{"formula": "LiSc7Mg2", "sg": "P-6m2", "xc": "PBE", "ρ [g/cm³]": 2.53, "formation energy ΔE_cp relative to the most competing phases [meV/atom]": 33, "cohesive energy per atom [eV atom⁻¹]": 3.33, "N(E_F) [per eV per atom]": 1.47}
{"formula": "LuY2O4I", "sg": "Amm2", "xc": "HSE06", "net magnetic moment μ [μB/atom]": 0.0}
{"formula": "nickel(II) hexacyanoplatinate(IV)", "sg": "Fm-3m", "xc": "r2SCAN+rVV10", "formation energy per atom [eV atom⁻¹]": 0.3}
{"formula": "Hg2B2O5", "sg": "P-1", "xc": "r²SCAN", "G-modulus [GPa]": 12, "Young's modulus of elasticity [GPa]": 33}
{"formula": "SbBO3", "sg": "R3", "xc": "PBE", "formation energy per atom [eV atom⁻¹]": -1.8}
{"formula": "ZrCdZn", "sg": "P63/mmc", "xc": "PBEsol", "volume per atom [Å³ per atom]": 18}
{"formula": "CuFeF6", "sg": "R-3", "xc": "PBE", "ρ [g/cm³]": 3.58, "formation energy ΔE_cp relative to the most competing phases [meV/atom]": -38, "cohesive energy per atom [eV atom⁻¹]": 3.75, "N(E_F) [per eV per atom]": 0.07}
{"formula": "Rb2SrPtO4", "sg": "P2/c", "xc": "r²SCAN", "volume per atom [Å³ per atom]": 16}